Simulation summary

## Y₅Mn₂C₇ (#65)
r2SCAN with spin–orbit coupling results
magnetic anisotropy constant: 0.14 MJ/m³
magnetic anisotropy energy: 0.090 meV per magnetic atom

## YCoP (P63/mmc)
r2SCAN meta-GGA results
reflectance (450 nm): 38 %
reflectance (550 nm): 57 %
reflectance (633 nm): 60 %
reflectance (650 nm): 61 %

## Tl₂Bi₈S₁₃ (#12)
r2SCAN+rVV10 results
mean Bader charge (Tl): 0.65 e
mean Bader charge (Bi): 1.35 e
mean Bader charge (S): -0.93 e

## InZr₂Te₄ (#10)
r2SCAN+rVV10 results
elastic constant (C44): 13.0 GPa
elastic constant (C55): 15.4 GPa
elastic constant (C66): 25.0 GPa
elastic constant (C15): 2.4 GPa
elastic constant (C25): -1.9 GPa
elastic constant (C35): 1.8 GPa

## Mg₂RhO₂(BO₃) (#55)
r2SCAN meta-GGA results
volume: 9.6 Å³/atom

## NiGa₂TeO₆ (#15)
HSE06 hybrid DFT results
sizes of the largest moments within atomic spheres (Ni): 1.72 μB

## Sr₂Au₄Zn₅ (#69)
r2SCAN meta-GGA results
plasma frequency: 4.89 eV
rms Fermi velocity: 6.61 ×10⁵ m/s
resistivity times mean free path: 15.1 ×10⁻¹⁶ Ω m²
lowest plasma frequency: 4.14 eV
highest plasma frequency: 5.81 eV
resistivity times mean free path along best axis: 11.1 ×10⁻¹⁶ Ω m²

## LiBaScCl₆ (#163)
r2SCAN+rVV10 results
nearest neighbours (Sc–Cl): 2.49 Å
nearest neighbours (Li–Cl): 2.54 Å
nearest neighbours (Ba–Cl): 3.06 Å

## Ca₂H₃B₅O₁₁ (#5)
r2SCAN meta-GGA results
energy of formation: -2.50 eV/atom

## CeZrMoO₆ (#102)
r2SCAN+U results
net moment: 0.22 μB/atom

## NiC₈H₁₂S₄ (#2)
r2SCAN+rVV10 results
bulk over shear modulus: 1.88
longitudinal sound speed: 3.39 km/s
transverse sound speed: 1.89 km/s
mean sound speed: 2.10 km/s
Debye temperature: 283 K
minimum lattice thermal conductivity: 0.81 W/(m K)

## AgZnPS₄ (#33)
r2SCAN meta-GGA results
field gradient Vzz (P): 0.34 ×10²¹ V/m²
field gradient's asymmetry (P): 0.83

## Cu₂Au₃ (#139)
r2SCAN meta-GGA results
mean interband ε2 from 800 to 2500 nm: 10

## In₈GaBi₆ (#148)
r2SCAN+rVV10 results
quadrupole coupling size (Bi): 83.8 MHz
highest NQR line (Bi): 13.2 MHz

## Ba2Pd6AlP (R-3m)
r2SCAN meta-GGA results
reflectance (450 nm): 51 %
reflectance (550 nm): 48 %
reflectance (633 nm): 48 %
reflectance (650 nm): 49 %

## ordered K₀.₅Na₀.₅TlCl₂ (#10)
r2SCAN+rVV10 results
calculated least direct gap with spin-orbit coupling: 3.56 eV